DFT results

We ran r2SCAN meta-GGA on O32 Rh1 Sn7 W8 (C2, monoclinic) and found that its net spin moment is 0.00 Bohr magnetons per atom.

We ran r2SCAN meta-GGA on As1 Cu1 K2 (Cmcm, orthorhombic) and found that its net spin moment is 0.00 Bohr magnetons per atom.

We ran r2SCAN+rVV10 on P1 Sn1 Sr1 (P4/nmm, tetragonal) and found that its net spin moment is 0.00 Bohr magnetons per atom.

When Cu6 Pt1 (R-3, rhombohedral) is calculated with r2SCAN meta-GGA, the net spin moment is 0.00 Bohr magnetons per atom.

We ran r2SCAN+rVV10 on PdSO3 (P21/m) and found that its net spin moment is 0.00 Bohr magnetons per atom.

When La1 Ni2 Si1 (R-3m, rhombohedral) is calculated with r2SCAN meta-GGA, the net spin moment is 0.00 Bohr magnetons per atom.

We ran r2SCAN meta-GGA on Al4 Ca1 O8 Pb1 (Imm2, orthorhombic) and found that its net spin moment is 0.00 Bohr magnetons per atom.

When Mg2 Ni2 O9 Ta2 (P-3c1, trigonal) is calculated with r2SCAN+U+rVV10, the net spin moment is 0.00 Bohr magnetons per atom.

When Rh18Zn10AlB8 (P4/mbm) is calculated with r2SCAN meta-GGA, the net spin moment is 0.00 Bohr magnetons per atom.

We ran r2SCAN meta-GGA on 1T-titanium(IV) telluride and found that its net spin moment is 0.00 Bohr magnetons per atom.

We ran r2SCAN+rVV10 on La4Ga2O (I4/mmm) and found that its net spin moment is 0.00 Bohr magnetons per atom.

We ran r2SCAN meta-GGA on Fe2 Ir1 (I4/mmm, tetragonal) and found that its net spin moment is 2.31 Bohr magnetons per atom.

When ScPdGa (Pnma) is calculated with GGA-PBEsol, the net spin moment is 0.00 Bohr magnetons per atom.

We ran r2SCAN+rVV10 on Al1 Ge1 O3 (P-31m, trigonal) and found that its net spin moment is 0.00 Bohr magnetons per atom.

When CaYScO4 (Pnma) is calculated with HSE06 hybrid DFT, the net spin moment is 0.00 Bohr magnetons per atom.

We ran r2SCAN meta-GGA on Al4 Gd1 Nd3 O12 (Pm, monoclinic) (remark: 4f moments left out; the magnetic order is undecided) and found that its net spin moment is 0.35 Bohr magnetons per atom.

We ran r2SCAN+rVV10 on ordered Mg0.25Cd0.75Se (P-43m, cubic) and found that its net spin moment is 0.00 Bohr magnetons per atom.

When Cu1 Ga3 Pr1 (I4mm, tetragonal) is calculated with r2SCAN+rVV10 (remark: 4f moments left out), the net spin moment is 0.00 Bohr magnetons per atom.

We ran r2SCAN+rVV10 on LiHf3N4 (I4/mmm) and found that its net spin moment is 0.00 Bohr magnetons per atom.

When Zr5Sb3As (P63/mcm) is calculated with r2SCAN meta-GGA, the net spin moment is 0.00 Bohr magnetons per atom.

We ran r2SCAN meta-GGA on Ag7 Cr8 Cu1 S32 Zr8 (Fmm2, orthorhombic) and found that its net spin moment is 0.00 Bohr magnetons per atom.

When Hf2CS MAX phase is calculated with r2SCAN+rVV10, the net spin moment is 0.00 Bohr magnetons per atom.

When Ca3WO6 (P21/c) is calculated with HSEsol, the net spin moment is 0.00 Bohr magnetons per atom.

When SrPdIn4 (Cmcm) is calculated with r2SCAN meta-GGA, the net spin moment is 0.00 Bohr magnetons per atom.

We ran r2SCAN+rVV10 on double perovskite Cs2NaScF6 and found that its net spin moment is 0.00 Bohr magnetons per atom.

When Mg1 Pu1 Sb2 (P4/nmm, tetragonal) is calculated with r2SCAN meta-GGA, the net spin moment is 1.42 Bohr magnetons per atom.

When Ba1 Cu1 Dy1 Te3 (Cmcm, orthorhombic) is calculated with r2SCAN meta-GGA (remark: 4f moments left out), the net spin moment is 0.00 Bohr magnetons per atom.

We ran r2SCANh on Li2 Mn1 N2 (Ibam, orthorhombic) and found that its net spin moment is 0.00 Bohr magnetons per atom.

When Pt1 Sb1 Sr1 (P-6m2, hexagonal) is calculated with r2SCAN meta-GGA, the net spin moment is 0.00 Bohr magnetons per atom.

When Ag2 Ge1 Mg1 Se4 (I-4, tetragonal) is calculated with HSE06 hybrid DFT, the net spin moment is 0.00 Bohr magnetons per atom.

We ran r2SCAN+rVV10 on ordered In0.2Ga0.8Sb (R3m, rhombohedral) and found that its net spin moment is 0.00 Bohr magnetons per atom.

We ran HSE06 hybrid DFT on La24 Mg1 O48 Ti7 (Cm, monoclinic) (remark: the magnetic order is undecided) and found that its net spin moment is 0.07 Bohr magnetons per atom.